First-principles data

Crystal	Symmetry	Case	Functional	Remark	Result
ordered Ga0.75Al0.25Se0.625S0.375	No. 156	neutral hydrogen interstitial defect, 48 atoms/cell	r²SCAN+D4	-	computed max. energy gap near EF 1.190 eV; computed energy separation between the highest filled and lowest empty states 0.000 eV
MgI2	No. 156	-	evGW0@r²SCAN	-	computed lowest direct band-gap energy E_dir 5.926 eV
MgSnC2O6	No. 148	-	B1WC	-	computed max. energy gap near EF 4.929 eV; computed energy separation between the highest filled and lowest empty states 4.929 eV
Sc5Ni4Zn	No. 123	(110) surface, 4.5-Å-thick slab	GGA-PBEsol	-	computed Eg 0.00 eV
Ag5Al7	No. 6	neutral carbon interstitial defect, 24 atoms/cell	LDA	-	near-Fermi-level density of states (DOS, window half-width ≈ 0.4 eV) 0.299 states/eV per atom
Fr2VOF5	I4mm	(100) surface, 9.5 Å film	GGA-PBEsol	doubtful: the cell isn't fully relaxed	electron affinity χ 4.74 eV
Pd3Te4	No. 227	-	PET-OMAD-S (machine-learned potential)	-	ΔEf -0.29 eV/atom
Mn2Rh6B	No. 225	-	PBEsol+DMFT	-	maximum dynamically screened moment of a d shell in the paramagnetic state 3.952 μB; largest instantaneous d-shell magnetic moment 4.065 μB
LiMnF4	No. 14	(010) surface, 4.6-Å-thick slab	LDA+U	-	ionization potential 8.48 eV
CaMg3Zn	No. 11	-	GGA-PBEsol	without LO-TO splitting	top zone-centre optical mode 263 cm⁻¹
TiTaCo2Ni4	No. 25	-	GGA-PBEsol	-	net magnetic moment μ 0.22 μB/atom
Hf4Ti2PdSb	Pm	-	WC	doubtful: it includes the strain energy of another functional's geometry	enthalpy of mixing ΔH_mix from the Pm-3 end members Ti6PdSb and Hf6PdSb 18.03 meV per atom
ZrS2Br2	-	two-dimensional (2D) nanosheet	WC	-	electron affinity χ 4.65 eV
β-CsBiS2	-	(001) surface, 3.6-Å-thick slab	GGA-PBEsol	-	electron affinity χ 2.31 eV
RbK2BiI6	No. 146	strontium at the potassium position (site 1 of 2), substituted fraction x = 1/8	GGA-PBEsol	-	net μ_spin per cell 1 μB; maximum site-projected spin moment 0.142 μB
ordered Zr0.875Ti0.125N	No. 123	niobium at the zirconium position (site 2 of 3), substituted fraction x = 1/14	HISS	-	near-Fermi-level density of states (DOS, window half-width ≈ 0.4 eV) 0.263 states/eV per atom
Sc4WRu5	P4/mmm	-	HISS	-	near-Fermi-level density of states (DOS, window half-width ≈ 0.2 eV) 0.318 states/eV per atom
IrAl2	No. 189	(10-10) surface, 12.3-Å-thick slab	HSE	doubtful: it includes the strain energy of another functional's geometry	specific surface energy 2.05 J/m²
SrMg2SnSi	No. 107	(100) surface, 4.6-Å-thick slab	r²SCAN	-	specific surface energy 0.82 J/m²
HfSn2S4Se2	No. 12	two-dimensional (2D) nanosheet, 3-layer-thick film	r²SCAN+rVV10	-	ionization potential 6.35 eV
Ir3Cu2	R-3m	(10-11) surface, 6.9 Å film	r²SCAN+SOC	doubtful: it includes the strain energy of another functional's geometry	specific surface energy 2.54 J/m²
CaBiS2Br	C2/m	As substituting for S (4-fold site), 1 in 12	CAM-B3LYP	doubtful	computed max. energy gap near EF 4.127 eV
TiNbGe	No. 189	neutral missing germanium atom (9-fold site), 27 atoms/cell	SOGGA	-	near-Fermi-level density of states (DOS, window half-width ≈ 0.4 eV) 0.643 states/eV per atom
ordered Ga0.75Al0.25P0.5As0.5	No. 38	neutral missing phosphorus atom (next to 4 Ga), 32 atoms/cell	GGA-PBEsol	-	computed max. energy gap near EF 0.389 eV; computed energy separation between the highest filled and lowest empty states 0.000 eV
V6Mo2Mn	C2/m	(001) surface, 12.6 Å film	r²SCAN	-	near-Fermi-level density of states (DOS, window half-width ≈ 0.2 eV) 1.021 states/eV per atom
L21 HfNi2Ga	-	(110) surface, 6.4-Å-thick slab	r²SCAN	-	computed Eg 0.00 eV
Ga4BAs3Sb2	No. 160	neutral hydrogen interstitial defect, 40 atoms/cell	Hartree-Fock	-	computed max. energy gap near EF 5.272 eV; computed energy separation between the highest filled and lowest empty states 5.272 eV
NbV4Fe5	No. 123	(110) surface, 4.0-Å-thick slab	MS1	doubtful	net magnetic moment μ 0.10 μB/atom
MgY2Sc	No. 99	(110) surface, 12.4-Å-thick slab	GGA-PBEsol	-	computed Eg 0.00 eV
HfZr3N	No. 221	-	HSE	-	computed Eg 0.00 eV
TiMo2NbSe8	Pmm2	-	r²SCAN+rVV10	-	lattice parameter a 3.383 Å; b 12.88 Å; unit-cell edge length c 5.897 Å; ρ 6.233 g cm⁻³; mean NN distance 2.543 Å; average distance from Se to its 3 nearest neighbors 2.559 Å
In2SiS2Se	No. 2	-	LDA	doubtful	hole effective mass (harmonic mean over directions) 0.730 mₑ